First-principles data

| Crystal | Space group | Case | Theory | Remark | Result |
|---|---|---|---|---|---|
| Ca3 Ge2 In3 Rh1 | P-62m | - | WC | - | density of states within about 0.2 eV of the Fermi level 0.605 states/eV per atom |
| Au2 I4 Rb1 Tl1 (010) | I222 | 12.8 Å film | PBEsol | - | ionization potential 5.66 eV |
| Ag5 Mg1 Sr1 (100) | I-4m2 | 7.2 Å film | MACE-MPA-0 (machine-learned potential) | - | surface energy 0.72 J/m² |
| S2 Sn1 Sr1 (100) | P21/m | 12.6 Å film | LDA | doubtful: it includes the strain energy of another functional's geometry | surface energy 0.69 J/m² |